{"formula": "α-cristobalite SiO2(101) with 4.9 single silanols per nm²", "case": "etch step (*O)SiF3 + HCOOH(g) → *OH + SiF3(OCHO)(g) (HCOOH breaking the last Si-O back bond; once the site has reacted with 2 HF), 1.63 nm² cell", "xc": "HSE06-D3(BJ)//r2SCAN+rVV10 with a CCSD(T) cluster correction", "remark": "r2SCAN+rVV10 missed its lab check on barriers; a higher saddle may lie on the way; the saddle covers only a later part of the step; the saddle covers only part of the step; the saddle may be that of another motion", "reverse barrier from the adsorbed products [eV]": 0.52}